Simulation summary

r2SCAN run on cotunnite-type magnesium hydride finished: r2SCAN band gap without spin-orbit coupling = 2.47 eV